Computed values

At the r²SCAN level, Ga3 In2 (R-3m, No. 166) shows a lightness (L*) of 93, an a* of 0.00, a CIELAB b* of -2 and a C* (CIELAB color) of 2.